HSE06 hybrid DFT gives an O vacancy near the interface of amorphous HfO2 on amorphous In3GaZn2O8 (1.7 Å into the amorphous In3GaZn2O8 from interface 1, at a site bonded to 1 Ga + 2 In + 1 Zn) (remark: one site in one model; a metastable level; the glass itself may hold the carrier; this method missed its lab check) an ε(+1/0) − E_VBM, a-In3GaZn2O8 of 1.43 eV, a (+1/0) charge transition level below the CBM of amorphous In3GaZn2O8 of 0.83 eV, an ε(+1/0) − E_VBM, a-HfO2 of 1.77 eV and a (+1/0) charge transition level below the CBM of amorphous HfO2 of 3.78 eV.

harmonic transition-state theory on RPBE//rev-vdW-DF2 gives the elementary step Ti(HF)(NH)F2* → Ti(NH)F2* + HF* on TiN(100) with mixed N/Ti termination (remark: freeing the products takes more than this barrier; no saddle, as the path falls straight to the products; a reactant or product has no intact minimum) a log10(kf/s⁻¹) at 200 °C of 13.0, a log10(kf/s⁻¹) at 300 °C of 13.1 and a log10(kf/s⁻¹) at 400 °C of 13.1.